{"compound": "one chlorine atom introduced into the amorphous Ir₄₅Ta₅₅ structure", "system": "in one cell, at the highest saddle of the easiest endless path, with nearby atoms Ta 2.35, Ir 2.38, Ta 2.38, Ta 2.39, Ir 2.50, Ta 2.91 Å away", "method": "r2SCAN", "remark": "a learned potential made the glass; no mode is imaginary here, as the unstable one also moves the host", "ν_min of the three Cl modes (host fixed) [1/cm]": 126, "Cl local vibrational mode (LVM) frequency (middle of three, fixed host) [1/cm]": 312, "highest of the three Cl vibrational frequencies with host atoms fixed [1/cm]": 392}